First-principles data

With binary-encounter-Bethe (BEB) theory on G0W0 levels//ωB97X-D3(BJ), we obtain for gaseous PHMe (name: hydrido(methyl)phosphorus) (remark: not checked against measurements) an electron energy at which the ionization cross section peaks of 62 eV.
Calculations on gaseous GaMe2(nBu) (name: butyldimethylgallium) with binary-encounter-Bethe (BEB) theory on G0W0 levels//ωB97X-D3(BJ) (remark: not checked against measurements) yield an electron energy at which the ionization cross section peaks of 72 eV.